{"compound": "monoclinic ZrO2", "space_group": "P2_1/c, No. 14", "system": "Sr_Zr center, charge -1, spin 1/2, about C1 symmetry, nucleus: Sr with 7 O at 2.29 to 2.49 Å, part of the defect, 2.38 Å from the atom with the most spin", "method": "PBEsol on HSE06 geometries", "remark": "this charge is never the stable one; the sign means little, as η is near 1", "nuclear quadrupole coupling constant of ⁸⁷Sr [MHz]": 68.0}
{"compound": "monoclinic HfO2", "system": "nearest-neighbor Sr_Hf–N_O pair, charge +2, spin 1/2, on the O site with 3 Hf at a mean 2.08 Å, about C1 symmetry, nucleus: Sr with 7 O at 2.27 to 3.03 Å and 1 N at 2.99 Å, part of the defect, 2.99 Å from the atom with the most spin", "method": "PBEsol on HSE06 geometries", "nuclear quadrupole coupling constant of ⁸⁷Sr [MHz]": 130, "net spin within the atom's Voronoi cell [electrons]": 0.001}
{"compound": "tetragonal SrTiO3", "space_group": "I4/mcm", "system": "Na on Sr's site next to Na on Sr's site, charge -1, spin 1/2, about C1 symmetry, nucleus: Sr with 12 O at 2.59 to 2.93 Å, 2.79 Å from the atom with the most spin", "method": "PBEsol on HSE06 geometries", "remark": "this charge is never the stable one; some of the distortion may be the host's own", "nuclear quadrupole coupling constant of ⁸⁷Sr [MHz]": -4.04, "net spin within the atom's Voronoi cell [electrons]": -0.002}